DFT results

Calculations on the reaction Co(Me-amd)2* → Co(Me-amd)* + Me-amd* on Co/Si-terminated CoSi(100) precovered with 6.4 Cl per nm² (1.56 nm² cell, Me-amd: N,N'-dimethylacetamidinate) with harmonic transition-state theory on r2SCAN+rVV10//rev-vdW-DF2 (remark: the same calculation in rev-vdW-DF2 missed its lab check on clean surfaces' barriers; the barrier may be far too high, as the path may not begin at the reactant's lowest pose; no saddle, and the path may rise further; the slab's lower magnetic state isn't used; may be too fast, as any rise to the separated fragments isn't counted; may be bound too weakly, as this method favours another spin; DFT didn't follow the whole path) yield a log10 γ (reaction probability per gas-phase collision with the surface, no blocking by the layer, 300 °C) of 0.0.

Calculations on the reaction AlH(CH3)2* → AlH(CH3)* + CH3* on Al-terminated γ-TiAl(110) precovered with 8.8 Cl per nm² (1.37 nm² cell) with harmonic transition-state theory on r2SCAN+rVV10//rev-vdW-DF2 (remark: the same calculation in rev-vdW-DF2 missed its lab check on clean surfaces' barriers; the layer has a lower arrangement that the search missed; the surface itself rearranges; counts from the reactant's rearranged layer; the top may be too high, as its layer is in a higher form than the reactant's; the search may have missed a lower arrangement of the layer; may include a further rebuilding of the surface; the layer is metastable; the slab's lower magnetic state isn't used) yield a log10 γ (reaction probability per gas-phase collision with the surface, no blocking by the layer, 300 °C) of 0.0.

With harmonic transition-state theory on optB88-vdW//rev-vdW-DF2, we obtain for HI* → H* + I* on CO-precovered Rh(111) (9.9 CO/nm²) (lateral cell area: 1.01 nm²) (remark: the same calculation in rev-vdW-DF2 missed its lab check on clean surfaces' barriers; any barrier to entering the layer is left out) a log10 γ (reaction probability per gas-phase collision with the surface, no blocking by the layer, 300 °C) of -2.7.

With harmonic transition-state theory on r2SCAN+rVV10//rev-vdW-DF2, we obtain for the reaction Mo(CH2CHCH2)Cp(CO)2* → Mo(cyclo[CCHCHCHCH])(CH2CHCH2)(CO)2* + H* on Mo(321) precovered with 10.8 O per nm² (lateral cell area: 1.67 nm²) (remark: the same calculation in rev-vdW-DF2 missed its lab check on clean surfaces' barriers; the barrier may be far too high, as the path may not begin at the reactant's lowest pose; any barrier to entering the layer is left out; may be too fast, as any rise to the separated fragments isn't counted) a log10 γ (reaction probability per gas-phase collision with the surface, no blocking by the layer, 300 °C) of -5.0.

Calculations on the reaction C6H6* → cyclo[CCHCHCHCHCH]* + H* on Si-terminated tetragonal WSi2(112) precovered with 14.5 Si per nm² (lateral cell area: 1.24 nm²) with harmonic transition-state theory on rev-vdW-DF2 (remark: this method missed its lab check on clean surfaces' barriers; the search may have missed a lower arrangement of the layer) yield a log10 of the reaction probability per gas-surface collision at 300 °C of -3.9.

With harmonic transition-state theory on optB88-vdW//rev-vdW-DF2, we obtain for the reaction Ru(acac)2(CO)2* → Ru(acac)(CO)2* + acac* on Ru(0001) precovered with 7.5 O per nm² (1.59 nm² cell, acac: acetylacetonate) (remark: the same calculation in rev-vdW-DF2 missed its lab check on clean surfaces' barriers; any barrier to entering the layer is left out; only an estimate, as no saddle converged; may be too fast, as any rise to the separated fragments isn't counted) a log10 γ (reaction probability per gas-phase collision with the surface, no blocking by the layer, 300 °C) of 0.0.

Calculations on the surface reaction MoI4* → MoI3* + I* on silicon-terminated tetragonal MoSi2(112) precovered with 6.5 CH3/nm² (lateral cell area: 1.24 nm²) with harmonic transition-state theory on r2SCAN+rVV10//rev-vdW-DF2 (remark: the same calculation in rev-vdW-DF2 missed its lab check on clean surfaces' barriers; the layer has a lower arrangement that the search missed; the barrier may be far too high, as the path may not begin at the reactant's lowest pose; the surface itself rearranges; the layer rearranges into a higher form than its reference, and a lower one may exist; close to its periodic image, so may depend on the cell's size; may include a further rebuilding of the surface; getting through the layer probably has a higher barrier; may be too fast, as any rise to the separated fragments isn't counted) yield a log10 γ (reaction probability per gas-phase collision with the surface, no blocking by the layer, 300 °C) of -12.7.

Calculations on the surface reaction SiH3Cl(ads) → SiH3(ads) + Cl(ads) on Ni/Si-terminated NiSi(111) initially covered with CO at 8.6 per nm² (lateral cell area: 1.16 nm²) with harmonic transition-state theory on RPBE//rev-vdW-DF2 (remark: the barrier may be too high, as the path starts above the reactants' lowest state; the surface itself rearranges; the layer rearranges into a higher form than its reference, and a lower one may exist) yield a log10 γ (reaction probability per gas-phase collision with the surface, no blocking by the layer, 300 °C) of -28.2.